{"formula": "rhombohedral InHg", "sg": "#166", "xc": "PBE", "density of states within about 0.2 eV of the Fermi energy [states/eV per atom]": 0.418, "average Fermi velocity [10⁵ m/s]": 12.08}
{"formula": "tetragonal Ta₂HfC₃", "sg": "#139", "xc": "r2SCAN", "density of states within about 0.2 eV of the Fermi energy [states/eV per atom]": 0.275}
{"formula": "B20 PtAl(001) slab", "sg": "#198", "case": "9.7-Å-thick slab", "xc": "r2SCAN", "density of states within about 0.2 eV of the Fermi energy [states/eV per atom]": 0.278}
{"formula": "AlV", "sg": "P-6m2", "case": "(11-20) surface, 6.8 Å film", "xc": "PBE", "density of states within about 0.2 eV of the Fermi energy [states/eV per atom]": 1.068}
{"formula": "orthorhombic NbWO₄", "sg": "#65", "xc": "PBEsol", "density of states within about 0.2 eV of the Fermi energy [states/eV per atom]": 0.475}
{"formula": "Ti2NbN3", "sg": "I4/mmm", "case": "(110) surface, 8.6 Å film", "xc": "LDA", "density of states within about 0.2 eV of the Fermi energy [states/eV per atom]": 0.473}
{"formula": "CrNbC2", "sg": "P-6m2", "case": "(11-20) surface, 8.7 Å film", "xc": "PBEsol", "remark": "doubtful", "density of states within about 0.2 eV of the Fermi energy [states/eV per atom]": 0.757}
{"formula": "rock-salt TiN", "sg": "Fm-3m", "case": "(110) surface, 9.0 Å film", "xc": "MS2", "density of states within about 0.2 eV of the Fermi energy [states/eV per atom]": 0.378}
{"formula": "rhombohedral InSbTe₃", "sg": "#160", "case": "two-dimensional crystal, 2L", "xc": "LDA", "remark": "doubtful", "density of states within about 0.2 eV of the Fermi energy [states/eV per atom]": 0.132}
{"formula": "orthorhombic TaTiSiGe", "sg": "#59", "xc": "PBE", "density of states within about 0.2 eV of the Fermi energy [states/eV per atom]": 0.468}
{"formula": "hcp metallic silver(10-10) slab", "case": "12.4-Å-thick slab", "xc": "r2SCAN", "remark": "doubtful", "density of states within about 0.2 eV of the Fermi energy [states/eV per atom]": 0.281}
{"formula": "orthorhombic NiCo₂Ti₃Si₃(110) slab", "sg": "#38", "case": "6.9-Å-thick slab", "xc": "RPBE", "density of states within about 0.2 eV of the Fermi energy [states/eV per atom]": 0.852}
{"formula": "monoclinic CuNi(001) slab", "sg": "#12", "case": "4.2-Å-thick slab", "xc": "LDA", "density of states within about 0.2 eV of the Fermi energy [states/eV per atom]": 1.434}
{"formula": "hcp Ru", "sg": "P63/mmc", "xc": "PBE", "density of states within about 0.2 eV of the Fermi energy [states/eV per atom]": 0.841}
{"formula": "cubic Ga₂RuLi", "sg": "#225", "xc": "optB88-vdW", "density of states within about 0.2 eV of the Fermi energy [states/eV per atom]": 0.438, "average Fermi velocity [10⁵ m/s]": 6.989}
{"formula": "monoclinic TaCrN₂(010) slab", "sg": "#8", "case": "4.1-Å-thick slab", "xc": "LDA", "remark": "not the ground state", "density of states within about 0.2 eV of the Fermi energy [states/eV per atom]": 0.775, "spin polarization P close to the Fermi level [%]": -0.56, "maximum site-projected spin moment [μB]": 1.345}